1. Nd2BC in C2/m, neutral B vacancy, B-rich: r2SCAN+rVV10 unrelaxed formation energy 3.15 eV
2. Nb0.067Si0.933C in F-43m, randomly substituted solid solution: r²SCAN energy of formation -0.21 eV/atom
3. Ruddlesden-Popper Sr2HfO4 in I4/mmm, hafnium self-interstitial (Hf(i)): r2SCAN with HSE06 band edges (remark: further charges may be stable; The perfect crystal gains by a distortion that a defect or a carrier set off in another calculation, so it is probably unstable at 0 K, and these numbers are for the undistorted form) transition level above valence band (+4/+2) 3.91 eV, transition level below conduction band (+4/+2) 1.36 eV
4. sodium tetrasulfide(001) in I-42d, outermost layer Na, subsurface 2 S and 2 S: r²SCAN surface energy 0.28 J/m2
5. orthorhombic lanthanum indate, substitutional magnesium on the indium site (MgIn): HSE transition level above valence band (+1/-1) 0.65 eV, transition level below conduction band (+1/-1) 3.65 eV
6. Na1 Rb1 S1 in P4/nmm, sodium self-interstitial (Na(i)): HSE transition level above valence band (+1/0) 3.39 eV, transition level below conduction band (+1/0) 0.08 eV
7. Cu2CrTe4 in P-42m: r2SCAN+rVV10 exfoliation energy 28.7 meV/Å², exfoliation energy 130 meV/atom, layer states at Fermi level 0.44 per eV per atom, layer work function 4.92 eV, layer thickness between outermost nuclei 3.12 Å
8. spinel CuFeCr4S8(331), outermost layer a half layer of S, subsurface Cr, Fe, a half layer of S, 2 S, 2 Cr (out of 3 Cr) and 2 S, from the bulk band edges: r²SCAN electron affinity 5.55 eV
9. altaite (lead telluride), substitutional lanthanum on the lead site (LaPb), growth conditions most conducive to defect formation: r2SCAN+rVV10 with HSE06 band edges formation energy with Fermi level in mid gap -0.16 eV
10. Ru1 S1 Sb1(100) in P21/c, outermost layer S, subsurface Ru: r²SCAN work function 4.92 eV
11. Ca2 O6 Pt1 Rh1(001) in C2/m, outermost layer CaO, subsurface O, from the bulk band edges: HSE ionization energy 4.77 eV
12. Ba2InRuO6 in P-3m1, (10-10) surface, ending in BaO (out of Ba2InRuO) over 2 O, BaInRu (out of Ba2InRuO) and O: r²SCAN surface energy 1.10 J/m2
13. ZnSe, Mo migration by the interstitial mechanism, zinc-blende, charge +3, unpaired electrons: 3: r²SCAN (remark: this method missed its lab check) migration barrier (in all three dimensions) 1.44 eV
14. tetrafluorophosphorane in P21/c, neutral vacancy on the hydrogen sublattice (VH), H-rich: r2SCAN+rVV10 unrelaxed formation energy 1.77 eV, change of net moment 1 μB
15. Cu1 In4 Pt1(100) in P4/mmm, outermost layer a half layer of CuIn2, subsurface PtIn2: r²SCAN tensile surface stress averaged over directions 0.9 N/m
16. Bi2 Mg2 Sr1 in P-3m1, magnesium interstitial migration, ion charge: 2, path: the easiest: r2SCAN+rVV10 on a learned potential's paths migration barrier 0.75 eV